- LaNi2In in Pmma: MS-PBEl (remark: doubtful: it includes the strain energy of another functional's geometry) ΔEf -0.42 eV per atom
- Pt₃Rh₃IrFe₂ in Cm: SevenNet-l3i5 (machine-learned potential) (remark: not the ground state) mean atomic volume 14.3 Å^3/atom